formula & symmetry & system & theory & remark & result \\
\hline
SrMgCu10 & Pmmm, #47 & neutral v_Cu center (site 2 of 5), 24-atom host supercell & r2SCAN & - & mean radial displacement of the defect's first coordination shell (positive outward) 0.044 Å; largest displacement magnitude among host-lattice atoms 0.076 Å \\
CaVCrB6 & Imm2, #44 & - & PBEsol & - & bulk modulus K 215 GPa \\
Sc3PTe & P21/m, #11 & Br_Te center, substitution level 1/6 & mBEEF & - & density of states within about 0.4 eV of the Fermi energy 0.735 states/eV per atom \\
Pt7Ni & Fm-3m, #225 & neutral B_i center, 32-atom supercell, referenced to the pure elements & PET-OMat-S (machine-learned potential) & - & ΔEf -0.3 eV \\
BaCa2ScTi2O9 & P-3m1, #164 & - & rMS-RPBEl & - & ΔEf -2.9 eV/atom \\
Ti2AlN & P63/mmc & Pb substituting for Ti, 25% Pb & MS2 & doubtful: the average over energy may be far from the value at the Fermi level itself, and can even change the other way & density of states within about 0.4 eV of the Fermi energy 0.434 states/eV per atom \\
HfSi2 (hafnium disilicide) & C2/c, #15 & Ag_Hf center, substitution level 1/10 & r2SCAN & - & a-axis length 3.659 Å; lattice constant b 14.77 Å; unit-cell edge length c 3.641 Å; mean dopant-site bond length (CN = 10) 2.842 Å; volume change per atom 1.295 % \\
Hf5Ti5Ge6 & Amm2, #38 & neutral v_Hf center (next to 5 Ge, 6 Hf and 4 Ti), 32-atom host supercell & r2SCAN & - & density of states within about 0.4 eV of the Fermi energy 0.556 states/eV per atom \\
MoAlN2 & P3m1 & C substituting for N (next to 3 Al and 1 Mo), 5.56% C & HSE06 & doubtful: the cells may differ in a second way, such as a distortion that only some of them made, so their differences needn't come from the stated change & density of states within about 0.4 eV of the Fermi energy 0.137 states/eV per atom \\
HfMoPt4Si6 & Pm, #6 & Ge_Si center (next to 2 Hf, 2 Mo and 2 Pt), substitution level 1/12 & rev-vdW-DF2 & doubtful: it includes the strain energy of another functional's geometry & energy of substitution 0.5 eV \\
GeSi13 & R3m, #160 & neutral v_Si center (site 2 of 13), 42-atom host supercell & LDA & - & computed energy gap between occupied and unoccupied states 0.000 eV \\
Sn3Ge2Si & Cm, #8 & (010)-oriented surface, slab thickness 4.3 Å, H-passivated & PBEsol & - & E_vac − E_CBM 3.3 eV \\